Fe$_3$Rh$_4$Pt [Pmma, no. 51] / DFT (r2SCAN) / DOS(E$_F$) (with SOC) 0.75 per eV per atom / SOC-corrected cohesive energy 5.13 eV per atom
Ba$_2$Au$_4$In$_3$Ge [P$\bar{4}$m2, no. 115] / DFT (r2SCAN) / real part of the relative permittivity at 633 nm -12 / ε$_2$ at 633 nm 16
TlPbIn$_2$Br$_6$ [R3, no. 146] / r²SCAN+rVV10 / formation energy per atom -0.83 eV per atom
C$_{10}$H$_9$ClO$_2$ [P$\bar{1}$, no. 2] / r²SCAN+rVV10 / hole effective mass at 10° from [101] 1.6 m_0 / hole effective mass at 16° from [1$\bar{1}$$\bar{1}$] 9.0 m_0 / hole effective mass m$_h$* at 19° from the b* axis 33 m_0
Mn$_2$CuAl$_3$ [P4/mmm, no. 123] / DFT (r2SCAN) / ε″ (interband, 3 eV) 18 / ε″ (interband, 5 eV) 8.4
NiRuP [P4/nmm, no. 129] / DFT (r2SCAN) / ρλ along the worst axis 13.5 ×10⁻¹⁶ Ω m²
Y$_2$GeWO$_8$ [I$\bar{4}$, no. 82] / DFT (r2SCAN) / electron band mass 2.80 m_0
Tl2InAlF6 [R-3] / DFT (r2SCAN) / electron band mass 0.58 m_0
LiPd6Bi [P4/mmm] / DFT (r2SCAN) / unscreened intraband plasma energy 3.82 eV / minimum unscreened plasma energy over polarizations 3.76 eV / quasi-static Q$_{LSPR}$ (−ε$_1$/ε$_2$) at 633 nm 0.30 / total solar absorptance of an opaque surface 36 % / visible light transmittance of a 10 nm film 19 % / width of the energy range where the principal components of Re ε differ in sign 0.00 eV
NiCoO$_3$ [P$\bar{1}$, no. 2] / r²SCAN+U / volume scaling exponent of the magnetic moment 0.93 / modulus of hydrostatic compression 206 GPa
C$_6$H$_6$N$_4$O$_4$ [Cc, no. 9] / r²SCAN with spin–orbit coupling / VB spin splitting 1 meV / SOC-induced conduction-band spin splitting 0.00 meV
Cs$_3$RbMn$_2$Br$_9$ [P$\bar{3}$m1, no. 164] / hybrid DFT (HSE06) / computed band gap 0.00 eV
Nb$_5$Bi$_4$ [I4/m, no. 87] / DFT (r2SCAN) / CIE L* 76 / redness (a*) 2 / CIELAB b* 2 / CIELAB chroma C* 3
Ba$_3$BN$_3$ [P4/mmm, no. 123] / r²SCAN shifted to the HSE06 gap / long-wavelength refractive index 2.31 / high-frequency dielectric constant ε$_∞$ 5.35 / refractive index at a wavelength of 589 nm 2.43 / long-wavelength Δn 0.472 / refractive-index anisotropy at 589 nm 0.824 / optical absorption edge at 1 μm⁻¹ (direct transitions only) 1.44 eV
MgAl$_2$(AsO$_4$)$_2$(OH)$_2$·8H$_2$O [P$\bar{1}$, no. 2] / DFT (r2SCAN) / shear modulus G 32.4 GPa / elastic modulus 81.8 GPa / Poisson coefficient 0.26 / density 2.55 g/cm3 / modulus of hydrostatic compression 55.0 GPa / universal elastic anisotropy index 0.74 [observed: density = 2.46 g/cm³ (maghrebite, triclinic, X-ray density from cell)]
RbNaIn$_2$Br$_8$ [I$\bar{4}$m2, no. 119] / r²SCAN+rVV10 / formation energy per atom -1.24 eV per atom